Simulation summary

## As₂SeZn₄ (P4̄m2)
r2SCAN+rVV10 results
formation energy: -0.37 eV per atom

## TiMo4Re2Se8 (P-1)
r²SCAN results
bulk modulus: 55 GPa

## Mn3Rh4Ge (R-3m), (20-25) surface
r²SCAN results
surface energy: 1.85 J/m²

## SSi₂Ti₅ (Pnma)
the learned potential PET-MAD, at its own relaxed structure and not DFT's results
volume in a learned potential, at its own relaxed structure: 15.17 Å³ per atom
formation energy in a learned potential, at its own relaxed structures: -0.989 eV per atom
energy above rivals in a learned potential, at its own relaxed structures: -2 meV per atom

## BiCoRh (Cmcm), NSP calculation
r2SCAN+rVV10 results
formation energy: 0.36 eV per atom

## Al₂CoMn (I4/mmm), (101) face
r²SCAN results
surface energy: 1.86 J/m²

## Sc2Te3 (Immm), no spin
r2SCAN+rVV10 results
formation energy: -1.41 eV per atom

## strontium acetylide (SrC₂) (P1̄)
r²SCAN results
magnetic moment: 0.00 μB per atom

## Br₆Cl₃Cs₃Sb₂ (P3̄m1), (101̄0) face
r2SCAN+rVV10 results
surface energy: 0.19 J/m²

## Al₅Be₄In₄LiN₂₀Si₆ (Pc), (010) face
r²SCAN results
surface energy: 1.67 J/m²

## SnSiF (P-3)
r2SCAN+rVV10 results
density: 4.19 g/cm³
energy above competing phases: 151 meV/atom
cohesive energy: 4.32 eV/atom
states at Fermi level: 0.02 per eV per atom

## Ag₂IrO₆W (P2₁/m)
r²SCAN results
remark: the magnetic order is undecided
largest atomic moment: 0.45 μB
magnetisation: 0.09 T

## Co₂In₇Ni (I4/mmm)
r²SCAN results
formation energy: -0.04 eV per atom

## Hf₃P₄Pd₄ (Pm), (201̄) face
r²SCAN results
surface energy: 1.52 J/m²

## Ca5Ni9 (R3m)
r²SCAN results
volume: 16.1 Å³ per atom

## MoN₄Sc₂ (P6₃mc)
r²SCAN results
magnetic moment: 0.00 μB per atom